Calculated properties

Hf2GeSi3N8 [Pm, monoclinic] / DFT-PBE / CBM effective mass: 0.68 m₀
alpha-diniobium carbide(100) slab [Pnma, orthorhombic], 16.3-Å-thick slab / DFT-PBEsol / E_vac − E_F: 3.3 eV